DFT results

SevenNet-l3i5 (machine-learned potential) gives NiPd3Au2Zn2 (Fmmm) (remark: doubtful: the cell and its end members may not have kept one structure) an energy of mixing from Ni2AuZn and Pd2AuZn in the P4/mmm structure of 9.435 meV/atom.
HSE06 gives a (010)-oriented surface of K2AuAgO4 (Amm2) (film thickness 4.3 Å) a calculated band gap of 2.5 eV.
PBEsol predicts that Co4P4Te3Se (Pc) has a transverse speed of sound in a polycrystal of 3.717 km/s and an elastic Debye temperature of 487.1 K.
PBEsol predicts that a (110)-oriented surface of LiScPdSn (F-43m) (film thickness 4.6 Å) has a calculated band gap of 0.0 eV.
r2SCAN predicts that arsenic at the germanium position (site 1 of 3) in Rh5Ge7 (I4mm) (1 of 21 replaced) has a substitution energy of -0.3 eV.
PBEsol predicts that O substituting for C (next to 4 Si) in Ge7Si7C2 (P1) (1 in 4) has a substitution energy of -3.4 eV.
r2SCAN predicts that indium at the gallium position (site 2 of 2) in Sc3Ga2Al3N8 (P3m1) (1 of 6 replaced) has a lattice constant a of 3.286 Å, a lattice constant c of 20.99 Å, a mean distance from the doped site to its 4 nearest neighbours of 2.146 Å and a change in volume per atom of 1.319 %.
r2SCAN+D3(BJ) gives a (100)-oriented surface of V3C (Pmmn) (film thickness 4.1 Å) a density of states within about 0.2 eV of the Fermi level of 1.159 states/eV per atom.
PBEsol predicts that a (311)-oriented surface of fluorite-type PtSn2 (film thickness 7.8 Å) has a density of states within about 0.2 eV of the Fermi level of 0.411 states/eV per atom.
r2SCAN predicts that a (010)-oriented surface of NbRu2NiAl2 (Amm2) (film thickness 6.3 Å) has a density of states within about 0.2 eV of the Fermi level of 0.653 states/eV per atom.
optPBE-vdW gives Cs2InCrI3Cl3 (Fmm2) a largest spin moment on one atom of 2.948 μB.
r2SCAN+D3(BJ)-ATM gives nitrogen at the oxygen position in Y6In2CO (Fm-3m) (1 of 4 replaced) a substitution energy of 2.3 eV.